We ran HSE06 on F on S's site in Bi2TeS2 in R3m (site 3a at 0 0 0.83) and found that its transition level above valence band (+1/0) is 1.16 eV and its transition level below conduction band (+1/0) is 0.00 eV.